Calculations on PdPt3S4 in C2/m with DFT-PBEsol yield a mean bond length between the S site and its 6 nearest neighbours of 2.554 angstrom.
Calculations on SnMgPb2S4 in P2/m, #10 with DFT-r2SCAN yield a mean bond length between the S site and its 6 nearest neighbours of 2.884 angstrom.